DFT results

When the (110) C2 Hf1 Zr1 surface (#123) (d<sub>slab</sub> = 9.3 Å) is calculated with MACE-MPA-0 (machine-learned potential), the surface energy γ is 2.04 J/m2.
We ran r²SCAN on the (010) Co4 Hf1 Si4 Zr1 surface (#12) (d<sub>slab</sub> = 3.7 Å) and found that its surface energy γ is 2.58 J/m2.
We ran PBEsol on the (100) Al5 Co1 Ni2 Rh2 surface (#12) (d<sub>slab</sub> = 17.6 Å) and found that its surface energy γ is 2.03 J/m2.
When the (010) surface of Hf2Ti2NbN5 (Imm2) (8.8 Å film) is calculated with SevenNet-0 (machine-learned potential), the surface energy γ is 1.19 J/m2.
We ran PBE on the (100) S2 V1 surface (#136) (d<sub>slab</sub> = 8.5 Å) (remark: doubtful: it includes the strain energy of another functional's geometry) and found that its surface energy γ is 0.29 J/m2.
When the (110) L10 NiFe surface (#123) (d<sub>slab</sub> = 14.0 Å) is calculated with WC (remark: doubtful: it includes the strain energy of another functional's geometry), the surface energy γ is 2.76 J/m2.
We ran PBEsol on the (11-20) Ba1 F4 Sr1 surface (#166) (d<sub>slab</sub> = 4.3 Å) and found that its surface energy γ is 0.56 J/m2.
When the (11-20) Hg4 S5 Zn1 surface (#160) (d<sub>slab</sub> = 6.2 Å) is calculated with PET-MAD-S 1.6 (machine-learned potential), the surface energy γ is 0.30 J/m2.